Task: estimate the PBE0 result for Lu on the Hf site in ferroelectric orthorhombic hafnia.
Answer: trap level Et − Ev (-/0) 0.95 eV

Task: estimate the r²SCAN result for the interchange of one Au atom and one Pt atom in Sc8PtAu2 intermetallic in C2/m (charge: 0).
Answer: site-exchange energy for two neighboring atoms 0.17 eV

Q: What does r²SCAN give for the (010) surface of Tb3GaO6 in Cmc21 (ending in 2 O over O)?
A: The outward displacement of the outermost O atoms relative to the slab centre is -0.43 Å.

Q: What does r²SCAN give for a (061) slab of cobalt aluminum boride Co3Al2B2 in Cmmm (B termination above Co)?
A: The half the trace of the surface stress tensor (tensile positive) is 3.5 N/m.

Q: What does r²SCAN give for B hopping between interstitial positions in Si3N4 (silicon nitride) (β-phase, q=+1) (remark: this method missed its lab check)?
A: The ΔEm ([0 0 1] direction) is 0.93 eV.

Task: estimate the r2SCAN+rVV10 result for the Y4IrTe2Se(10-1) surface in P2/m (Y termination above TeSe).
Answer: work function Φ 2.89 eV

Q: What does r2SCAN with HSE06 band edges give for Mg on Cu's site in BaSrCu2Se2F2 in P4mm (in the growth that favours it most) (remark: further charges may be stable)?
A: The formation energy in the +1 charge state with the Fermi level at the valence band maximum is 0.80 eV and the formation energy in the -1 charge state with the Fermi level at the valence band maximum is 5.39 eV.

Q: What does r²SCAN give for the (010) surface of Tb2RuB6 in Pbam (ending in B over TbB and, on the other side, ending in B over B)?
A: The surface energy averaged over both terminations is 2.78 J/m² and the azimuthally averaged mean surface stress (tensile > 0) is 1.8 N/m.

Q: What does r2SCAN with HSE06 band edges give for an interstitial H atom in Sr3Co(CN)3 in P6_3/m (at the defect's most favorable μ limit) (remark: further charges may be stable)?
A: The defect formation energy E^f for a mid-gap Fermi level is 0.51 eV.

Q: What does r2SCAN with HSE06 band edges give for Cd on the Ag site in α-AgI3O8 (2b site (0.5, 0, 0.03), in equilibrium with the compound's decomposition products) (remark: further charges may be stable)?
A: The formation energy in the +1 charge state with the Fermi level at the valence band maximum is -0.72 eV.

Task: estimate the r2SCAN+U result for a neutral vacant Fe site in calcium iron fluoride CaFeF5 in P2_1/c (Fe-rich growth conditions).
Answer: net magnetic moment change Δμ 4 Bohr magnetons

Task: estimate the r²SCAN result for the Li2Cu2TeO6(110) surface in C2/m (O termination above Cu, from the bulk band edges).
Answer: EA 4.47 eV